{"compound": "CaBiO₂I", "space_group": "I4mm", "method": "G0W0 with spin-orbit coupling", "calculated bandgap [eV]": 3.20}
{"compound": "RbY(SeO3)Cl2", "space_group": "P-1", "method": "r²SCAN", "calculated bandgap [eV]": 4.93}
{"compound": "Mn₂PdPt", "space_group": "Pmmm", "method": "r²SCAN", "calculated bandgap [eV]": 0.00}
{"compound": "CdInBr₃", "space_group": "Pnma", "method": "r2SCAN+rVV10", "calculated bandgap [eV]": 2.27}
{"compound": "rubidium aluminum sulfate", "space_group": "P3̄", "method": "r²SCAN", "calculated bandgap [eV]": 6.80}
{"compound": "Nb₂VO₄", "space_group": "P3̄m1", "method": "HSE06", "calculated bandgap [eV]": 0.79}
{"compound": "BePO2F3", "space_group": "I212121", "method": "PBE", "calculated bandgap [eV]": 6.34}
{"compound": "palladium trichloride", "space_group": "C2", "method": "DD-r2SCANH with spin-orbit coupling", "calculated bandgap [eV]": 0.89}